Computed values

[r2SCAN meta-GGA] pyrochlore Hf2Sm2O7(211) surface: specific surface energy = 1.94 J m-2
[DFT (PBE)] Ga6Y2Cs(0001) surface (No. 191), another cut: specific surface energy = 0.41 J m-2
[r²SCAN+rVV10] GaBaSiH(10-11) surface (No. 156) (remark: may be polar): specific surface energy = 0.89 J m-2
[r²SCAN+rVV10] cubic indium zinc sulfide(111) surface, another cut (remark: may be polar): specific surface energy = 0.93 J m-2